At the DFT (PBEsol) level, Ti substituting for Sc at the coincidence interface of Al3Sc(111) with N-terminated TiN(111) (one solute atom per 0.87 nm², matched at 1:4 surface cells, rotated by 0°, TiN strained by -3.4% and -3.4%) (remark: not checked against measurements; an idealized interface, with no sites tried inside the TiN) shows an E_seg at the most stable segregation site, relative to a substitutional site in bulk Al3Sc (negative if bound) of -0.07 eV.